{"compound": "beta-Ga2O3", "space_group": "C2/m, #12", "system": "(V_{O} + S_{O}) complex, in its lowest form at each charge", "method": "DFT-r2SCAN", "remark": "not checked against measurements", "lowest principal value of the elastic dipole (positive if it expands the crystal) (charge 0) [eV]": 1.6, "middle principal value of the elastic dipole (positive if it expands the crystal) (charge 0) [eV]": 7.6, "highest principal value of the elastic dipole (positive if it expands the crystal) (charge 0) [eV]": 14.7}